First-principles data

Within r2SCAN, La2IrZn16 (#160) is found to have a La-5d N(EF) per eV per La atom of 1.08, a La-4f N(EF) per eV per La atom of 0.13, an Ir-5d N(EF) per eV per Ir atom of 0.56 and a Zn-3d N(EF) per eV per Zn atom of 0.010. Within r2SCAN, La3Ni3Ga2 (#63) is found to have a La-5d N(EF) per eV per La atom of 0.84, a La-4f N(EF) per eV per La atom of 0.11, a Ni-3d N(EF) per eV per Ni atom of 0.44, a Ga-4s N(EF) per eV per Ga atom of 0.046 and a Ga-4p N(EF) per eV per Ga atom of 0.51. Ca2Rh4ZnSb3 (#115) was studied in r2SCAN, where its Ca-3d N(EF) per eV per Ca atom equals 0.38, its Rh-4d N(EF) per eV per Rh atom equals 0.54, its Zn-3d N(EF) per eV per Zn atom equals 0.011, its Sb-5s N(EF) per eV per Sb atom equals 0.032 and its Sb-5p N(EF) per eV per Sb atom equals 0.50. Within r2SCAN, TiNbNi2Si4 (P4mm) is found to have a Ti-3d N(EF) per eV per Ti atom of 0.97, a Nb-4d N(EF) per eV per Nb atom of 0.65, a Ni-3d N(EF) per eV per Ni atom of 0.41 and a Si-3p N(EF) per eV per Si atom of 0.16. Within r2SCAN, SrY4Ag5 (P4/mmm) is found to have a Sr-4d N(EF) per eV per Sr atom of 0.71, an Y-4d N(EF) per eV per Y atom of 0.85 and an Ag-4d N(EF) per eV per Ag atom of 0.054. Na4CeIn3S8 (R-3m) was studied in r2SCAN, where its Ce-5d N(EF) per eV per Ce atom equals 0.008, its Ce-4f N(EF) per eV per Ce atom equals 2.15, its In-5s N(EF) per eV per In atom equals 0.012, its In-5p N(EF) per eV per In atom equals 0.001 and its S-3p N(EF) per eV per S atom equals 0.002. Within r2SCAN, Nb6Mo2Ga (#164) is found to have a Nb-4d N(EF) per eV per Nb atom of 0.59, a Mo-4d N(EF) per eV per Mo atom of 0.35, a Ga-4s N(EF) per eV per Ga atom of 0.060 and a Ga-4p N(EF) per eV per Ga atom of 0.28. TiAu8Zn2 (#12) was studied in r2SCAN, where its Ti-3d N(EF) per eV per Ti atom equals 1.75, its Au-5d N(EF) per eV per Au atom equals 0.083 and its Zn-3d N(EF) per eV per Zn atom equals 0.005. Within r2SCAN, YGe2 (#63) is found to have an Y-4d N(EF) per eV per Y atom of 0.53, a Ge-4s N(EF) per eV per Ge atom of 0.023 and a Ge-4p N(EF) per eV per Ge atom of 0.34. Within r2SCAN, ErRh2Si2 (#139) is found to have an Er-5d N(EF) per eV per Er atom of 0.65, a Rh-4d N(EF) per eV per Rh atom of 0.39 and a Si-3p N(EF) per eV per Si atom of 0.24. Within r2SCAN, PaPdPN (#129) is found to have a Pa-6d N(EF) per eV per Pa atom of 0.37, a Pa-5f N(EF) per eV per Pa atom of 1.16, a Pd-4d N(EF) per eV per Pd atom of 1.04, a P-3p N(EF) per eV per P atom of 1.02 and a N-2p N(EF) per eV per N atom of 0.080. Within r2SCAN, Hf3GeN2 (#194) is found to have a Hf-5d N(EF) per eV per Hf atom of 0.39, a Ge-4s N(EF) per eV per Ge atom of 0.043, a Ge-4p N(EF) per eV per Ge atom of 0.21 and a N-2p N(EF) per eV per N atom of 0.079.